Computed values

Within r²SCAN+rVV10, one Ni adatom at the A step of Ir(111), the step with a square microfacet (remark: this method missed its lab check on barriers; functionals disagree on its spin) is found to have a terrace migration energy for hopping, upper terrace of 0.243 eV, a hopping activation energy along the base of the step of 0.814 eV, an interlayer hopping barrier E_a, upper step edge → lower terrace of 0.397 eV, a step-edge (Ehrlich–Schwoebel) barrier for interlayer hopping, descent saddle minus terrace saddle of 0.123 eV, a step-edge exchange barrier for downward transport, referenced to the adatom at the upper edge of 0.934 eV and an additional step-edge barrier for exchange descent, taken as descent saddle energy minus terrace saddle energy of 0.660 eV.

Within RPBE, one Ir adatom at the triangular-microfaceted B step of the Pd(111) surface (remark: the same calculation in r2SCAN+rVV10 missed its lab check on barriers; the adatom is metastable, as it's lower once it enters or rearranges the surface; the slab's magnetism may be an artefact) is found to have a terrace migration energy for hopping, upper terrace of 0.066 eV, a hopping activation energy along the base of the step of 0.588 eV, an interlayer hopping barrier E_a, upper step edge → lower terrace of 0.586 eV, a step-edge (Ehrlich–Schwoebel) barrier for interlayer hopping, descent saddle minus terrace saddle of 0.532 eV, a step-edge exchange barrier for downward transport, referenced to the adatom at the upper edge of 0.028 eV and an additional step-edge barrier for exchange descent, taken as descent saddle energy minus terrace saddle energy of -0.026 eV.

a single Sb adatom at a close-packed step of Ag(100) was studied in r²SCAN+rVV10 (remark: this method missed its lab check on barriers), where its terrace migration energy for hopping, upper terrace equals 0.785 eV, its hopping activation energy along the base of the step equals 0.376 eV, its interlayer hopping barrier E_a, upper step edge → lower terrace equals 1.185 eV, its step-edge (Ehrlich–Schwoebel) barrier for interlayer hopping, descent saddle minus terrace saddle equals 0.390 eV, its step-edge exchange barrier for downward transport, referenced to the adatom at the upper edge equals 0.546 eV and its additional step-edge barrier for exchange descent, taken as descent saddle energy minus terrace saddle energy equals -0.249 eV.

Within RPBE, one Cr adatom at the A step of Co(0001), the step with a square microfacet (remark: the same calculation in r2SCAN+rVV10 missed its lab check on barriers; functionals disagree on its spin) is found to have a terrace migration energy for hopping, upper terrace of 0.092 eV, a hopping activation energy along the base of the step of 0.272 eV, an interlayer hopping barrier E_a, upper step edge → lower terrace of 0.441 eV, a step-edge (Ehrlich–Schwoebel) barrier for interlayer hopping, descent saddle minus terrace saddle of 0.416 eV, a step-edge exchange barrier for downward transport, referenced to the adatom at the upper edge of 0.476 eV and an additional step-edge barrier for exchange descent, taken as descent saddle energy minus terrace saddle energy of 0.451 eV.

Within DFT-PBEsol, a single Ti adatom at a densely packed step edge of Nb(110) (remark: the same calculation in r2SCAN+rVV10 missed its lab check on barriers; functionals disagree on its spin) is found to have a terrace migration energy for hopping, upper terrace of 0.149 eV, a hopping activation energy along the base of the step of 0.316 eV, an interlayer hopping barrier E_a, upper step edge → lower terrace of 1.288 eV, a step-edge (Ehrlich–Schwoebel) barrier for interlayer hopping, descent saddle minus terrace saddle of 0.996 eV, a step-edge exchange barrier for downward transport, referenced to the adatom at the upper edge of 0.527 eV and an additional step-edge barrier for exchange descent, taken as descent saddle energy minus terrace saddle energy of 0.235 eV.

a single Hf adatom at a densely packed step edge of Cu(100) was studied in DFT-PBEsol (remark: the same calculation in r2SCAN+rVV10 missed its lab check on barriers; the adatom is metastable, as it's lower once it enters or rearranges the surface), where its terrace migration energy for hopping, upper terrace equals 0.626 eV, its hopping activation energy along the base of the step equals 0.351 eV, its interlayer hopping barrier E_a, upper step edge → lower terrace equals 1.454 eV, its step-edge (Ehrlich–Schwoebel) barrier for interlayer hopping, descent saddle minus terrace saddle equals 1.050 eV, its step-edge exchange barrier for downward transport, referenced to the adatom at the upper edge equals 0.289 eV and its additional step-edge barrier for exchange descent, taken as descent saddle energy minus terrace saddle energy equals -0.115 eV.

Within r²SCAN+rVV10, a single Ag adatom at a densely packed step edge of Rh(100) (remark: this method missed its lab check on barriers; the program warned about an electronic state; the slab's magnetism may be an artefact) is found to have a terrace migration energy for hopping, upper terrace of 0.483 eV, a hopping activation energy along the base of the step of 0.313 eV, an interlayer hopping barrier E_a, upper step edge → lower terrace of 0.776 eV and a step-edge (Ehrlich–Schwoebel) barrier for interlayer hopping, descent saddle minus terrace saddle of 0.346 eV.

one Ni adatom at the A step of Au(111), the step with a square microfacet was studied in DFT-PBEsol (remark: the same calculation in r2SCAN+rVV10 missed its lab check on barriers), where its terrace migration energy for hopping, upper terrace equals 0.163 eV, its hopping activation energy along the base of the step equals 0.764 eV, its interlayer hopping barrier E_a, upper step edge → lower terrace equals 0.620 eV, its step-edge (Ehrlich–Schwoebel) barrier for interlayer hopping, descent saddle minus terrace saddle equals 0.373 eV, its step-edge exchange barrier for downward transport, referenced to the adatom at the upper edge equals 0.137 eV and its additional step-edge barrier for exchange descent, taken as descent saddle energy minus terrace saddle energy equals -0.110 eV.

Within DFT-PBEsol, a single Sb adatom at a B step (with a triangular microfacet) of Zn(0001) (remark: the same calculation in r2SCAN+rVV10 missed its lab check on barriers) is found to have a terrace migration energy for hopping, upper terrace of 0.066 eV.

Within DFT-PBEsol, a single Sn adatom at a B step (with a triangular microfacet) of Ru(0001) (remark: the same calculation in r2SCAN+rVV10 missed its lab check on barriers) is found to have a terrace migration energy for hopping, upper terrace of 0.128 eV, a hopping activation energy along the base of the step of 0.391 eV, an interlayer hopping barrier E_a, upper step edge → lower terrace of 0.568 eV, a step-edge (Ehrlich–Schwoebel) barrier for interlayer hopping, descent saddle minus terrace saddle of 0.556 eV, a step-edge exchange barrier for downward transport, referenced to the adatom at the upper edge of 0.867 eV and an additional step-edge barrier for exchange descent, taken as descent saddle energy minus terrace saddle energy of 0.855 eV.

one Ag adatom at the triangular-microfaceted B step of the Pt(111) surface was studied in r²SCAN+rVV10 (remark: this method missed its lab check on barriers; the slab's magnetism may be an artefact), where its terrace migration energy for hopping, upper terrace equals 0.108 eV, its hopping activation energy along the base of the step equals 0.319 eV, its interlayer hopping barrier E_a, upper step edge → lower terrace equals 0.400 eV and its step-edge (Ehrlich–Schwoebel) barrier for interlayer hopping, descent saddle minus terrace saddle equals 0.305 eV.

a single Sb adatom at a close-packed step of Ni(100) was studied in RPBE (remark: the same calculation in r2SCAN+rVV10 missed its lab check on barriers), where its terrace migration energy for hopping, upper terrace equals 0.745 eV, its hopping activation energy along the base of the step equals 0.360 eV, its interlayer hopping barrier E_a, upper step edge → lower terrace equals 1.064 eV, its step-edge (Ehrlich–Schwoebel) barrier for interlayer hopping, descent saddle minus terrace saddle equals 0.380 eV, its step-edge exchange barrier for downward transport, referenced to the adatom at the upper edge equals 0.889 eV and its additional step-edge barrier for exchange descent, taken as descent saddle energy minus terrace saddle energy equals 0.205 eV.

Within r²SCAN+rVV10, a single Zn adatom at a densely packed step edge of Mo(110) (remark: this method missed its lab check on barriers; the slab's magnetism may be an artefact) is found to have a terrace migration energy for hopping, upper terrace of 0.265 eV, a hopping activation energy along the base of the step of 0.372 eV, an interlayer hopping barrier E_a, upper step edge → lower terrace of 0.511 eV and a step-edge (Ehrlich–Schwoebel) barrier for interlayer hopping, descent saddle minus terrace saddle of 0.337 eV.

Within DFT-PBEsol, one Rh adatom at the A step of Hf(0001), the step with a square microfacet (remark: the same calculation in r2SCAN+rVV10 missed its lab check on barriers) is found to have a terrace migration energy for hopping, upper terrace of 0.430 eV, a hopping activation energy along the base of the step of 0.742 eV, an interlayer hopping barrier E_a, upper step edge → lower terrace of 0.840 eV, a step-edge (Ehrlich–Schwoebel) barrier for interlayer hopping, descent saddle minus terrace saddle of 0.382 eV, a step-edge exchange barrier for downward transport, referenced to the adatom at the upper edge of 0.697 eV and an additional step-edge barrier for exchange descent, taken as descent saddle energy minus terrace saddle energy of 0.239 eV.